crystal	space group	system	method	remark	result
B2 AlIr	Pm3̄m	neutral Ir vacancy defect, calculated in a cell of 32 atoms	PBEsol	doubtful	density of states within about 0.4 eV of the Fermi level 0.207 states/eV per atom
1T-tantalum diselenide	-	(0001) biaxial strain, ε∥ = -3%	LDA (VWN)	-	density of states within about 0.4 eV of the Fermi level 0.445 states/eV per atom
tetragonal Co₂HfSi₂	I4/mmm	In atom occupying a Si lattice site, 25% In substitution	PBEsol	-	density of states within about 0.4 eV of the Fermi level 0.638 states/eV per atom
tetragonal hafnium silicon telluride	P4/nmm	-	PBE+D3(BJ)	-	density of states within about 0.4 eV of the Fermi level 0.197 states/eV per atom
hexagonal MoTaS₄	P6̄m2	-	LDA	-	density of states within about 0.4 eV of the Fermi level 0.335 states/eV per atom
trigonal TaWS₂Se₂	P3m1	neutral Ta antisite on the W site, calculated in a cell of 24 atoms	PBE	doubtful	density of states within about 0.4 eV of the Fermi level 0.460 states/eV per atom
2H-barium cobaltite	P6₃/mmc	Sr atom occupying a Ba lattice site, 25% Sr substitution	r2SCAN	doubtful: the cells may differ in a second way, such as a distortion that only some of them made, so their differences needn't come from the stated change	density of states within about 0.4 eV of the Fermi level 0.350 states/eV per atom
trigonal ordered Ge₀.₇₅Sn₀.₂₅	P3m1	-	SCAN	-	density of states within about 0.4 eV of the Fermi level 0.098 states/eV per atom
trigonal SrAl₂Si₂	P3̄m1	-	LAK	-	density of states within about 0.4 eV of the Fermi level 0.066 states/eV per atom
tetragonal SiAl₇	P4/mmm	neutral Al vacancy defect (site 1 of 3), calculated in a cell of 32 atoms	r2SCAN	-	density of states within about 0.4 eV of the Fermi level 0.385 states/eV per atom
cobalt pentlandite (Co₉S₈)	-	Ni atom occupying a Co lattice site (6-fold site), substitution level 1/18	LDA	-	density of states within about 0.4 eV of the Fermi level 0.449 states/eV per atom
FeB-type HfSi	Pnma	-	PW91	-	density of states within about 0.4 eV of the Fermi level 0.283 states/eV per atom
orthorhombic Hf₂NbZr₃Zn₆	Cmm2	-	PBEsol	-	density of states within about 0.4 eV of the Fermi level 0.653 states/eV per atom; energy of mixing from HfZrZn2 and NbZrZn2 in the P4mm structure 0.141 meV/atom
TaMoS3Se	P3m1	neutral S vacancy (site 2 of 3), 24-atom cell	PBE+D3(BJ)	-	density of states within about 0.4 eV of the Fermi level 0.421 states/eV per atom
monoclinic Cd₃SeTe₂	C2	neutral Se vacancy defect, calculated in a cell of 24 atoms	PBEsol	-	density of states within about 0.4 eV of the Fermi level 0.039 states/eV per atom
PdAu	R-3m	neutral Pd vacancy, 32-atom cell	LDA	doubtful	density of states within about 0.4 eV of the Fermi level 0.660 states/eV per atom
orthorhombic ordered W₀.₇₅Mo₀.₂₅	Cmmm	Cr atom occupying a Mo lattice site, 11.1% Cr substitution	PBEsol	-	density of states within about 0.4 eV of the Fermi level 0.539 states/eV per atom
orthorhombic ordered Sn₀.₄Si₀.₁Ge₀.₅	Imm2	Sb atom occupying a Sn lattice site (site 2 of 4), 5% Sb substitution	PBE+D3(BJ)	-	density of states within about 0.4 eV of the Fermi level 0.124 states/eV per atom
cubic potassium hexachlorotungstate(IV)	Fm3̄m	-	PBE	doubtful	density of states within about 0.4 eV of the Fermi level 0.775 states/eV per atom
tetragonal Si₄C₃Ge	P4̄m2	-	PBEsol	-	density of states within about 0.4 eV of the Fermi level 0.173 states/eV per atom
hexagonal SiPb	P6₃mc	In atom occupying a Pb lattice site, substitution level 1/18	LDA	-	density of states within about 0.4 eV of the Fermi level 0.113 states/eV per atom
trigonal Nb₂WCN₂	P3m1	neutral Nb vacancy defect (next to 3 C and 3 N), calculated in a cell of 24 atoms	PBE	-	density of states within about 0.4 eV of the Fermi level 0.228 states/eV per atom
Ge2Sn	P-3m1	neutral Ge vacancy (next to 4 Ge), 24-atom cell	PBEsol	-	density of states within about 0.4 eV of the Fermi level 0.324 states/eV per atom
tetragonal Pd₈In₂Se	P4/mmm	-	rSCAN	-	density of states within about 0.4 eV of the Fermi level 0.320 states/eV per atom